At the DFT (r2SCAN) level, Mg2Zn2SiN4 (Cmc21, orthorhombic) shows a net magnetization of 0.00 μB per atom.
According to DFT (r2SCAN), Nb11Tc7O52 (P1, triclinic) has a net magnetization of 0.00 μB per atom.
At the r²SCAN+rVV10 level, WAl2As4 (I-4) shows a net magnetization of 0.00 μB per atom.
At the rev-vdW-DF2 level, CsRb2I2 (P4/nmm, tetragonal) shows a net magnetization of 0.00 μB per atom.
According to r²SCAN+rVV10, Zr2N2Te (P63/mmc, hexagonal) has a net magnetization of 0.00 μB per atom.
According to r²SCAN+rVV10, LaCu3Sb2 (Cmcm, orthorhombic) has a net magnetization of 0.00 μB per atom.
At the DFT (r2SCAN) level, NdMnN2 (Pmmn, orthorhombic) (remark: 4f moments left out) shows a net magnetization of 0.00 μB per atom.
At the r²SCAN+rVV10 level, thorium monosilicide (Fm-3m, cubic) shows a net magnetization of 0.00 μB per atom.
At the r²SCAN+U level, NiFe2SiO6 (Pbca) shows a net magnetization of 0.20 μB per atom.
At the DFT (r2SCAN) level, CuMoO4-III (P-1) shows a net magnetization of 0.00 μB per atom.
At the r²SCAN+rVV10 level, SnNbSe4 (P312, trigonal) (remark: the magnetic order is undecided) shows a net magnetization of 0.15 μB per atom.
According to DFT-PBEsol, LiFe3Al4 (I4/mmm, tetragonal) has a net magnetization of 0.08 μB per atom.
At the DFT (r2SCAN) level, Ti2VAl (Fm-3m) shows a net magnetization of 0.44 μB per atom.
According to r²SCAN+rVV10, LiTlBr4 (P21/c, monoclinic) has a net magnetization of 0.00 μB per atom.
At the r²SCAN+rVV10 level, Bi2CrSbS6 (R-3m) (remark: the magnetic order is undecided) shows a net magnetization of 0.28 μB per atom.
At the r²SCAN+U level, Mg12Ni3O16 (I4/mmm) shows a net magnetization of 0.00 μB per atom.
At the DFT (r2SCAN) level, ZrNbAl (P2/m, monoclinic) shows a net magnetization of 0.00 μB per atom.
According to DFT (r2SCAN), NaTiHg (Pbcm, orthorhombic) has a net magnetization of 0.00 μB per atom.
According to r²SCAN+rVV10, Sc3BSe6 (P-1) has a net magnetization of 0.00 μB per atom.
According to r²SCAN+rVV10, FeSc2TaS6 (F222, orthorhombic) has a net magnetization of 0.00 μB per atom.
At the r²SCAN+rVV10 level, CPN3 (P3, trigonal) (remark: the magnetic order is undecided) shows a net magnetization of 0.03 μB per atom.
At the r²SCAN+U level, Zn2Mn2Nb2O9 (P-3c1, trigonal) shows a net magnetization of 0.00 μB per atom.
At the DFT (r2SCAN) level, BaMn3Se4 (Pnma) shows a net magnetization of 0.00 μB per atom.
At the r²SCAN+U level, Li6Ni3Fe5CrO15 (P-1, triclinic) shows a net magnetization of 0.73 μB per atom.
According to r²SCAN+U, La2CuMnO6 (P-1, triclinic) has a net magnetization of 0.00 μB per atom.
According to DFT (r2SCAN), Cd3Sn (Pm-3m, cubic) has a net magnetization of 0.00 μB per atom.
At the DFT (r2SCAN) level, AgMg2F6 (P42/mnm, tetragonal) shows a net magnetization of 0.00 μB per atom.
At the DFT (r2SCAN) level, Mn2Rh2H (Cmce) shows a net magnetization of 1.84 μB per atom.
According to r²SCAN+U, Bi3Mn3O11 (Pn-3, cubic) has a net magnetization of 0.47 μB per atom.
At the r²SCAN+rVV10 level, NbVS3 (P-3c1) shows a net magnetization of 0.07 μB per atom.
According to r²SCAN+rVV10, TaNb2Te5 (P63/mmc, hexagonal) (remark: the magnetic order is undecided) has a net magnetization of 0.00 μB per atom.
According to DFT (r2SCAN), Mo3N4 (Pmma) has a net magnetization of 0.00 μB per atom.